Computed values

1. bare Si(100) in the p(2×2) buckled-dimer reconstruction, surface Si atom (bonded to 3 Si, and to O of the adsorbate; 0.4 Å below the adsorbate-free surface's top heavy atom) beside intact adsorbed SiMe3(OH), surface concentration Γ = 0.85 nm⁻²: PBEsol ΔSCF on r2SCAN+rVV10 geometries (remark: its lab check passed, but had no case like this; at best metastable, as a reacted form is lower) EB(Si 2p3/2) (adsorbate-free surface E_vac = 0, calibrated to one experimental line) 105.26 eV, Si 2p3/2 BE shift from the substrate signal 0.92 eV